Simulation summary

GaCe3 (No. 221) by PBE+SOC → electronic density of states near the Fermi level (within about 0.2 eV) 2.876 states/eV per atom, average Fermi velocity 1.395 10⁵ m/s
NiAs-type MoN (P63/mmc), +2.25% uniaxial strain along [0001], other dimensions held by PBEsol → electronic density of states near the Fermi level (within about 0.2 eV) 0.504 states/eV per atom, average Fermi velocity 6.752 10⁵ m/s, uniaxial stress (+ tensile, − compressive) 17.63 GPa
PtPd4Fe3 (No. 139) by LDA → electronic density of states near the Fermi level (within about 0.2 eV) 0.868 states/eV per atom, spin polarization near EF -53.12 %, maximum local spin moment 3.033 Bohr magnetons
SnSi3 (No. 156), on the lattice of GeSi3 by LDA → electronic density of states near the Fermi level (within about 0.2 eV) 0.129 states/eV per atom, isotropic shear modulus μ (Hill approximation) 44.72 GPa, aggregate Young's modulus Y (VRH) 119.8 GPa, elastic tensor component C11 185.9 GPa, elastic tensor component C12 107.3 GPa, elastic tensor component C13 72.28 GPa
Pb2Nb3Ta3 (No. 25) by PW91 → electronic density of states near the Fermi level (within about 0.2 eV) 1.200 states/eV per atom
CuPtNb2 (No. 123) by PBE → electronic density of states near the Fermi level (within about 0.2 eV) 1.104 states/eV per atom
Al2NiRh (No. 123) by PBE → electronic density of states near the Fermi level (within about 0.2 eV) 0.439 states/eV per atom, average Fermi velocity 4.497 10⁵ m/s, isotropic shear modulus μ (Hill approximation) 78.02 GPa, aggregate Young's modulus Y (VRH) 203.9 GPa, elastic tensor component C11 243.8 GPa, elastic tensor component C12 135.5 GPa
LuGe2 (No. 65) by r²SCAN+SOC → electronic density of states near the Fermi level (within about 0.2 eV) 0.341 states/eV per atom